DFT results

Task: estimate the DFT (r2SCAN) result for ScGdO3 in P3m1 (periodic 1/1 multilayer).
Answer: harmonic mean of the directional hole effective masses 0.989 m0 and maximum site-projected spin moment 6.744 μB

Task: estimate the DFT-PBE result for TaVC2 in P-6m2.
Answer: total magnetic moment per atom 0.17 μB per atom

Task: estimate the PET-OMAD-S (machine-learned potential) result for TiZrSi in Cmcm.
Answer: B_0 120 GPa

Task: estimate the PET-OMat-S (machine-learned potential) result for CoFeSb2PS in Pm (periodic 1/1 multilayer).
Answer: B_0 110 GPa

Task: estimate the DFT-PBE result for NiMnInAl in P4mm (periodic 3/3 multilayer).
Answer: total magnetic moment per atom 0.66 μB per atom

Q: What does DFT-PBE give for CuGaSeS in P-4 (2 + 2 superlattice)?
A: The ρ is 4.866 g cm⁻³, the average nearest-neighbor distance ⟨d_NN⟩ is 2.356 angstrom, the a is 5.516 angstrom, the c is 10.96 angstrom, the average distance from Se to its 4 nearest neighbors is 2.438 angstrom and the average distance from S to its 4 nearest neighbors is 2.333 angstrom.

Task: estimate the DFT-PBE result for ZnPb2MgTe4 in Cm.
Answer: V/N 34.8 Å3/atom

Q: What does LDA (VWN) give for IrRu in P4/mmm (periodic 1/1 multilayer)?
A: The D(E) averaged from about 0.4 eV below to about 0.4 eV above E_F is 0.961 states/eV per atom, the free-carrier plasma energy averaged over all directions is 9.742 eV, the Drude plasma frequency for light polarized in the basal plane is 9.811 eV, the c-axis Drude plasma frequency is 9.603 eV, the directionally averaged resistivity–mean free path product is 3.990 10⁻¹⁶ Ω m² and the ρλ perpendicular to the c-axis is 3.911 10⁻¹⁶ Ω m².

Task: estimate the HSE06@PBE result for a 2D slab of GaS (parallel bilayer, S-on-S stacking).
Answer: computed lowest direct band-gap energy E_dir 3.310 eV

Task: estimate the PET-OMat-S (machine-learned potential) result for Ni2Pt4CoFe in Pmmm (periodic 1/1 multilayer).
Answer: B_0 167 GPa

Task: estimate the DFT (r2SCAN) result for MoTiGe2 in P-6m2.
Answer: V/N 15.9 Å3/atom

Q: What does DFT-PBEsol give for Mg2SeSO2 in R3m (2 + 2 superlattice)?
A: The ρ is 3.475 g cm⁻³, the average nearest-neighbor distance ⟨d_NN⟩ is 1.962 angstrom, the a is 3.358 angstrom, the c is 56.28 angstrom, the average distance from S to the nearest atom is 1.711 angstrom and the average distance from Se to the nearest atom is 2.302 angstrom.